First-principles data

Q: What does PBEsol give for CaSrTe4 (P4/nbm, No. 125) (under uniaxial strain of +0.8% in the [110] direction)?
A: The E_strain is 0.475 meV atom⁻¹ and the longitudinal stress in uniaxial tension (+) or compression (−) is 0.681 GPa.

Q: What does EAM (force field) give for Ti5Al11 (P4mm) (+1.2% uniaxial strain along [110])?
A: The E_strain is 1.089 meV atom⁻¹ and the longitudinal stress in uniaxial tension (+) or compression (−) is 1.702 GPa.

Q: What does rigid-ion Morse (force field) give for cubic nickel oxide ((001) in-plane biaxial strain of -0.8%) (remark: not the ground state)?
A: The E_strain is 1.467 meV atom⁻¹ and the mean biaxial stress (tension positive) is -3.268 GPa.

Q: What does PET-MAD-S 1.6 (machine-learned potential) give for AlGaPSb (P3m1, No. 156) (under +3.38% shear between [0001] and [11-20])?
A: The E_strain is 2.435 meV atom⁻¹ and the τ_shear is 0.967 GPa.

Task: estimate the MEAM (force field) result for Ni5Mn3 (Cmmm, No. 65) (under uniaxial strain of +1% in the [010] direction) (remark: doubtful: it relaxed to a cell whose proportions differ from the given one's by over 8%).
Answer: E_strain 0.422 meV atom⁻¹ and longitudinal stress in uniaxial tension (+) or compression (−) 1.212 GPa

Q: What does PET-OMat-S (machine-learned potential) give for Co2TaSi2 (I4/mmm) (+2.4% biaxial strain in the (100) plane)?
A: The E_strain is 13.17 meV atom⁻¹ and the mean biaxial stress (tension positive) is 6.768 GPa.

Q: What does MACE-MPA-0 (machine-learned potential) give for Ag2Te2O7 (Imma, No. 74) (under biaxial strain of +1.5% in the (001) plane, other dimensions fixed)?
A: The E_strain is 5.339 meV atom⁻¹ and the mean biaxial stress (tension positive) is 4.046 GPa.

Q: What does EAM (force field) give for Ti2Ag5 (I4/mmm) (-1.5% uniaxial strain along [100])?
A: The E_strain is 1.145 meV atom⁻¹ and the longitudinal stress in uniaxial tension (+) or compression (−) is -1.427 GPa.

Q: What does PBEsol give for UNi5 (F-43m) (+3% biaxial strain in the (001) plane, other dimensions held)?
A: The E_strain is 30.16 meV atom⁻¹ and the mean biaxial stress (tension positive) is 12.10 GPa.

Q: What does r2SCAN give for cubic perovskite strontium metasilicate (under biaxial strain of -1.5% in the (001) plane, other dimensions fixed)?
A: The E_strain is 8.028 meV atom⁻¹ and the mean biaxial stress (tension positive) is -8.531 GPa.

Task: estimate the CHGNet 0.3.0+D3(BJ) (machine-learned potential) result for Zn2Si2PSb2As (C2, No. 5) ((001) in-plane biaxial strain of +3%) (remark: doubtful: it relaxed to a cell whose proportions differ from the given one's by over 8%).
Answer: E_strain 3.323 meV atom⁻¹ and mean biaxial stress (tension positive) 0.844 GPa

Q: What does PBEsol give for In8Al2P8BiSb (Pm, No. 6) ((010) in-plane biaxial strain of -1%)?
A: The E_strain is 1.364 meV atom⁻¹ and the mean biaxial stress (tension positive) is -0.929 GPa.